Simulation summary

KNd2NbO6 [P21/c] by r²SCAN+rVV10 -> formation energy per atom -3.20 eV/atom
Na5BaI7 [Cmcm] by r²SCAN+rVV10 -> formation energy per atom -1.61 eV/atom
Zn2SnGeSb4 [I-4] by hybrid DFT (HSE06) -> formation energy per atom -0.09 eV/atom
CsY3Cu2Te6 [C2/m] by hybrid DFT (HSE06) -> formation energy per atom -1.31 eV/atom
Th5Ge4Se [Immm] by r²SCAN+rVV10 -> formation energy per atom -1.12 eV/atom
LaRuGa2 [Cmcm] by r²SCAN+rVV10 -> formation energy per atom -0.59 eV/atom
Ni6AlGe [P4/mmm] by DFT (r2SCAN) -> formation energy per atom -0.34 eV/atom
LaCu3Ru4O12 [Im-3] by DFT (PBEsol) -> formation energy per atom -1.24 eV/atom
rock-salt YN [Fm-3m] by hybrid DFT (HSE06) -> formation energy per atom -1.81 eV/atom; vs experimental value: formation enthalpy = -301 kJ/mol (298 K)
HgZn2Te3 [Cc] by r²SCAN+rVV10 -> formation energy per atom -0.41 eV/atom
MnNb2O6 [Pbcn] by DFT (r2SCAN) -> formation energy per atom -2.76 eV/atom
NaMoO2(AsO4) [Pna21] by DFT (r2SCAN) -> formation energy per atom -1.80 eV/atom
Li2PdSb [Fm-3m] by r²SCAN+rVV10 -> formation energy per atom -0.52 eV/atom
Y2BiO2 [I4/mmm] by r²SCAN+rVV10 -> formation energy per atom -2.99 eV/atom
NbIrZn [Pnma] by DFT (r2SCAN) -> formation energy per atom -0.39 eV/atom
Y2RhGa [Fm-3m] by DFT (r2SCAN) -> formation energy per atom -0.72 eV/atom
Y4Mg3In [R-3m] by DFT (r2SCAN) -> formation energy per atom -0.27 eV/atom
Ti2CuSb3 [P-4m2] by r²SCAN+rVV10 -> formation energy per atom -0.35 eV/atom
ScB3O6 [C2] by DFT (r2SCAN) -> formation energy per atom -2.87 eV/atom
PdPt6Cu [Fm-3m] by DFT (r2SCAN) -> formation energy per atom -0.09 eV/atom
Bi7AlGe8Te20 [P3m1] by r²SCAN+D4 -> formation energy per atom -0.16 eV/atom
Zn2Si2AsP3 [C2] by hybrid DFT (HSE06) -> formation energy per atom -0.36 eV/atom
SrCa3Sn4O12 [Pm] by DFT (r2SCAN) -> formation energy per atom -2.49 eV/atom
DyPtIn [P-62m] by DFT (r2SCAN) -> formation energy per atom -1.15 eV/atom